DFT results

RPBE ΔSCF on r2SCAN+rVV10 geometries gives a surface Ru atom (bonded to 9 Ru, and to W of the adsorbate; level with the adsorbate-free surface's top heavy atom) beside reacted W(NtBu)2(NMe2)2 (split into C10H24N3W (on Ru) and C2H6N (on Ru)) on Ru(0001) (clean surface) (surface concentration Γ = 0.63 nm⁻²) (remark: its lab check passed, but had no case like this; other products may be lower) a Ru 3d5/2 binding energy (referenced to the Fermi level, calibrated to one measured line) of 279.67 eV and a Ru 3d5/2 relative binding energy (substrate line set to zero) of -0.33 eV.